[r²SCAN+SOC] HfPb2Se4 in I4/mmm: formation energy from the elements = -0.7 eV atom⁻¹
[DFT-LDA] BaNaAs in P-6m2: formation energy from the elements = -0.7 eV atom⁻¹
[HSE] ordered GeS0.4Se0.6 in R-3m: formation energy from the elements = -0.1 eV atom⁻¹
[HSE] ZnPdPtHf in I-4m2: formation energy from the elements = -1.0 eV atom⁻¹